Formula	Space group	System	Theory	Remark	Result
SnSi2O6	C2	-1.5% biaxial strain in the (001) plane	DFT (PBE)	-	hole conductivity effective mass (directional harmonic mean) 3.089 m₀
Zn<sub>5</sub>Ge	R32	+1.5% equibiaxial strain in (0001)	DFT (PBE)	doubtful	energy relative to the unstrained structure 3.168 meV per atom